Computed values

Q: What does HSE06-D3(BJ)//r²SCAN+rVV10 give for the reaction Hf(THF)2* + 4 Cl* → Hf vacancy + HfCl4(THF)2(g) at a top Hf atom (originally bonded to 4 O and 3 Cl) on m-HfO2(-111) chlorinated to 9.2 Cl per nm² (1.31 nm² cell) (remark: not checked against measurements; a state may be metastable; crowded by its periodic images; includes the strain of a crowded layer; may include a rearrangement of the surface)?
A: The ΔE_des of the etch product is 2.08 eV.